DFT results

## trigonal Cs3KMo2S8 [P-3m1]
r2SCAN+rVV10 results
formation energy: -1.1 eV per atom

## monoclinic CuGa2Se3I [Cm]
r2SCAN+rVV10 results
formation energy: -0.6 eV per atom

## triclinic C13H18BrNO2 [P-1]
r2SCAN+rVV10 results
formation energy: -0.2 eV per atom

## orthorhombic Ba2Au3Bi5 [Ibam]
r2SCAN+rVV10 results
formation energy: -0.5 eV per atom

## rhombohedral CsAg2BiCl6 [R3]
r2SCAN+rVV10 results
formation energy: -1.2 eV per atom

## monoclinic Na3Mg2FeO6 [C2/m]
r2SCAN+U results
formation energy: -2.1 eV per atom

## Rb2HgPdI6 [I4/mmm]
r2SCAN+rVV10 results
formation energy: -0.8 eV per atom

## tetragonal DyCuSb2 [P4/nmm]
DFT-r2SCAN results
formation energy: -0.7 eV per atom